Computed values

| compound | space group | functional | result |
|---|---|---|---|
| Cs2 In1 O4 Tl1 | No. 10 | DFT-PBEsol | Debye temperature derived from elastic moduli 274.9 K |
| F1 O2 Pb1 Sc1 | No. 11 | DFT-PBEsol | Debye temperature derived from elastic moduli 255.8 K; orientationally averaged effective hole mass (harmonic average) 1.437 m_0 |
| Al4 As2 N1 P1 | No. 82 | DFT-PBEsol | Debye temperature derived from elastic moduli 481.6 K |
| Sb1 Sc2 Se1 | No. 123 | DFT-PBEsol | Debye temperature derived from elastic moduli 340.5 K |
| Bi1 La1 O6 Ra2 | No. 12 | DFT-PBEsol | Debye temperature derived from elastic moduli 285.5 K |
| Ge1 N4 Si1 Sr2 | No. 82 | DFT-PBEsol | Debye temperature derived from elastic moduli 500.8 K |
| Al1 Nb3 Ru4 | No. 65 | DFT-PBEsol | Debye temperature derived from elastic moduli 360.4 K |
| Ga2 Rh1 Ru1 | No. 123 | DFT-r2SCAN | Debye temperature derived from elastic moduli 435.8 K |